With r²SCAN, we obtain for HfTa3N4 [#187] a K_0 of 325 GPa.
Calculations on ordered BeSe0.8S0.2 [#156] with r²SCAN+rVV10 yield a K_0 of 84 GPa.
With r²SCAN, we obtain for LiSc2Ag [F-43m] a K_0 of 55 GPa.
Calculations on Ta3Tc [#123] with r²SCAN yield a K_0 of 234 GPa.
Calculations on Ag3NiCoMnO6 [#5] with r²SCAN+U yield a K_0 of 160 GPa.
With r²SCAN, we obtain for Hf2CO2 [#164] a K_0 of 243 GPa.
With r²SCAN, we obtain for LiSi11B6 [#64] a K_0 of 106 GPa.
Calculations on Li6Al2Si [#164] with GGA-PBEsol yield a K_0 of 38 GPa.
With r²SCAN+U, we obtain for AlIr5V6O24 [C2/m] a K_0 of 113 GPa.
With r²SCAN+rVV10, we obtain for KMgBO3 [#198] a K_0 of 65 GPa.
With r²SCAN, we obtain for LiYF4 [P4/nbm] a K_0 of 89 GPa. In the lab, LiYF4 (I41/a) shows a bulk modulus of 81 GPa.
With r²SCAN, we obtain for La6MgIn [#225] a K_0 of 35 GPa.
Calculations on MgHg3Se4 [P-43m] with r²SCAN+rVV10 yield a K_0 of 52 GPa.
With r²SCAN, we obtain for Ge31Si [#217] a K_0 of 72 GPa.
Calculations on Na3LiBe2F8 [C2/c] with GGA-PBEsol yield a K_0 of 47 GPa.
Calculations on weissbergite (TlSbS2) with r²SCAN yield a K_0 of 20 GPa.
With r²SCAN, we obtain for Cu3Mn3S8 [#166] a K_0 of 85 GPa.
Calculations on LaBiO2Te [#63] with r²SCAN yield a K_0 of 74 GPa.
With r²SCAN+rVV10, we obtain for YBiO3 [#129] a K_0 of 67 GPa.
With r²SCAN, we obtain for BSO4F [#146] a K_0 of 29 GPa.
With r²SCAN, we obtain for NaLiZrWN4 [#7] a K_0 of 65 GPa.
With r²SCAN, we obtain for GdMgRuB6 [#55] a K_0 of 204 GPa.
Calculations on FeNiB2 [#11] with r²SCAN yield a K_0 of 248 GPa.
With r²SCAN+U, we obtain for β-MnO2 [#136] a K_0 of 250 GPa. When MnO2 (P42/mnm) is measured, the bulk modulus is 260 GPa (pyrolusite, isothermal).